DFT results

- monoclinic gallia, complex of the gallium vacancy and nitrogen on the oxygen site, charge +3, at a 4-fold site of Ga and a 3-fold site of O, C1 but nearly Cs symmetry: RPBE at r2SCAN's lattice (remark: the defect's name may not fit its relaxed structure) interatomic distance d_N–O from the defect N, averaged over 3 adjacent O atoms 1.348 Å
- monoclinic HfO2 [P21/c], Nb on Hf's site next to interstitial N, charge +4, C1 symmetry: DFT-r2SCAN interatomic distance d_N–O from the defect N, averaged over 3 adjacent O atoms 1.420 Å, net integrated spin magnetization 0 μ_B